First-principles data

HSE06 on r2SCAN geometries predicts that an O atom (bonded to 2 In and 1 Ga; 3.25 Å from the defect) at an O vacancy (charge +2; the missing O was bonded to 3 In; nearest metals In at 2.3 Å, In at 2.6 Å, Ga at 2.9 Å, In at 3.3 Å and Ga at 3.4 Å) in amorphous oxide of In and Ga in the atomic ratio 2:1 (remark: such values missed their lab check; a learned potential made the glass; the sign means little, as η is near 1) has a quadrupole coupling C_Q of ¹⁷O of 5.38 MHz.

rev-vdW-DF2//r2SCAN+rVV10 gives the removal of one surface atom as SiCl3(g) on Cl-covered buckled-dimer Si0.5Ge0.5(100)-p(2×2) (9.8 Cl per nm², starting from the bare surface) (surface unit cell of 1.23 nm²) (remark: not checked against measurements; a rebuilt layer, which a real surface needn't reach; an upper bound; one random arrangement of the alloy) a removal energy (at the easiest site found, with any ligands taken from the surface) of 2.21 eV.

PBE0-D3(BJ)//ωB97X-D3(BJ) predicts that the gas-phase abstraction Ru(Me-amd)2(CO)2 + CH3 → Ru(CH3NC(CH2)NCH3)(Me-amd)(CO)2 + CH4 (Me-amd: N,N'-dimethylacetamidinate) (remark: the same calculation in ωB97M-V missed its lab check on activation energies) has an activation enthalpy at 298 K (from separated reactants, doublet path) of 26.4 kJ/mol.

r2SCAN+rVV10 gives OH adsorbate on OCH3-modified α-cristobalite SiO2(101) (OCH3: 4.9 nm⁻²) (associative (non-dissociative) adsorption at 0.61 nm⁻²) (remark: at best metastable, as a reacted form is lower in r2SCAN+rVV10) a net Bader charge on the adsorbate of -0.50 e, a vacuum level shift on adsorption of -0.20 eV and a magnitude of the adsorbate's Hirshfeld spin moment of 0.41 μB.

PBE0-D3(BJ)//ωB97X-D3(BJ) gives the bimolecular gas-phase exchange GeH4 + BCl3 → GeH3Cl + BHCl2 (remark: not checked against measurements) an activation enthalpy at 298 K (from separated reactants, singlet path) of 93.5 kJ/mol.

HSE06 hybrid DFT predicts that interstitial H in a non-crystalline In-Sn-Zn mixed oxide (In:Sn:Zn = 3:1:2 by moles of metal) (mean over 4 sites with 1 In + 1 Zn around the site, Fermi level at the conduction band minimum, against ½H2) (remark: a learned potential made the glass; not checked against measurements) has a formation energy (charge -1, counting only the hydride at -1) of 1.37 eV.

PBE0-D4//rev-vdW-DF2 gives solid Hf(C16H34N2O2)2 (C16H34N2O2 has SMILES CN(CCN(C)CC([O-])C(C)(C)C)CC([O-])C(C)(C)C) (molecular crystal (hypothetical), prototype: Zr analogue, space group: P-1, f.u. per primitive cell: 2, disorder: approximated by an ordered model) (remark: the same calculation in rev-vdW-DF2 missed its lab check on differences between like compounds) a static sublimation energy (no vibrations) of 127.8 kJ/mol, a sublimation enthalpy at 298 K (estimated as the static energy minus 2RT) of 122.9 kJ/mol and a D4 dispersion part of the static sublimation energy of 154.5 kJ/mol.

r2SCAN+rVV10//rev-vdW-DF2 gives the reaction HCHO* → CH2* + O* on Mo(110) precovered with 2.9 (CH3)3CN per nm² (1.75 nm² cell) (remark: not checked against measurements) a reaction energy (each species adsorbed separately) of -1.87 eV.

DFT-LDA gives monoclinic (P21/c) HfO2 with Tb on 18.8% of the cation sites and compensating vacancies on 4.69% of the O sites (stress-free, one quasi-random Hf26Tb6O61 cell) (remark: not checked against measurements) a shortest edge of the pseudocubic cell of 5.133 Å, a middle edge of the pseudocubic cell of 5.163 Å and a longest edge of the pseudocubic cell of 5.265 Å.

rev-vdW-DF2 gives CHOH(ads) → CH(ads) + OH(ads) on NiAl(100) with Al termination (remark: this method missed its lab check) an activation barrier from the adsorbed reactant of 0.06 eV.

HSE06 on r2SCAN geometries gives an O atom (bonded to 4 In; 2.83 Å from the defect) at interstitial H (charge -1; as H on metal; nearest metals In at 1.9 Å, In at 2.0 Å, Zn at 2.7 Å, In at 2.9 Å and In at 3.5 Å) in amorphous oxide of In and Zn in the atomic ratio 5:1 (remark: such values missed their lab check; a learned potential made the glass; usually not the lowest form at this charge; includes a lasting rearrangement of the glass) a quadrupole coupling C_Q of ¹⁷O of 3.25 MHz.

GGA-PBEsol gives cation-deficient rocksalt Zn0.67Mg0.33O with 12.5% Al and 6.25% compensating vacancies on the cation sublattice (fully relaxed Zn23Mg16Al6O48 supercell, one special quasi-random structure) (remark: the same calculation in r2SCAN+rVV10 missed its lab check) an energy relative to the wurtzite phase of -5.4 meV per formula unit.